DFT results

Zn4SSeTe2 (I-42m) by PET-MAD-S 1.6 (machine-learned potential) -> lowest zone-center optical phonon frequency (negative if imaginary) 71.38 1/cm, orientation-averaged phonon thermal conductivity at 300 K 12.66 W/(m·K), κL (⊥ c, 300 K) 13.20 W/(m·K), phonon thermal conductivity along the c-axis at 300 K 11.57 W/(m·K), κl,avg (300 K, no isotope scattering) 13.23 W/(m·K)
rhombohedral CsRbK₂ZnAs₂ (R3m) by r2SCAN meta-GGA -> lowest zone-center optical phonon frequency (negative if imaginary) 28.54 1/cm
tetragonal Ca₂RuGaN (calcium ruthenium gallium nitride) (P4/mmm) by DFT (PBEsol) -> lowest zone-center optical phonon frequency (negative if imaginary) -37.19 1/cm
cubic RbNaO (rubidium sodium oxide) (F4̄3m) by DFT (PBEsol) -> lowest zone-center optical phonon frequency (negative if imaginary) 134.0 1/cm, average high-frequency dielectric constant 3.526, photon energy at which the absorption coefficient reaches 10 μm⁻¹ 2.743 eV, reflectance at 589 nm 14.67 %, index of refraction n for 589 nm light 2.208, extinction coefficient k at 589 nm 0.245
rhombohedral Pb₂SnCl₆ (lead tin chloride) (R3̄m) by vdW-DF3-opt1 -> lowest zone-center optical phonon frequency (negative if imaginary) 20.03 1/cm
W4SeTe7 (Cm) by rVV10 -> lowest zone-center optical phonon frequency (negative if imaginary) 20.60 1/cm
monoclinic InGa₂NAs₂ (Cm) by DFT (PBEsol) -> lowest zone-center optical phonon frequency (negative if imaginary) 53.39 1/cm
C49 TiSi₂ (Cmcm), +3% uniaxial deformation along [001] by r2SCAN meta-GGA -> lowest zone-center optical phonon frequency (negative if imaginary) 194.7 1/cm
La2ZnGe (Fm-3m) by SevenNet-l3i5 (machine-learned potential) -> lowest zone-center optical phonon frequency (negative if imaginary) 81.18 1/cm
orthorhombic Rb₂CuAuC₄ (rubidium copper gold carbide) (Pmmm), under 0.5 GPa by r2SCAN meta-GGA -> lowest zone-center optical phonon frequency (negative if imaginary) 25.69 1/cm
orthorhombic Zr₄NiCu intermetallic (Cmmm), constrained to the Zr₄PdCu lattice by MACE-MPA-0 (machine-learned potential) -> lowest zone-center optical phonon frequency (negative if imaginary) -34.19 1/cm
tetragonal WRh₃ intermetallic (I4/mmm), under 5 GPa by MACE-MPA-0 (machine-learned potential) -> lowest zone-center optical phonon frequency (negative if imaginary) 102.8 1/cm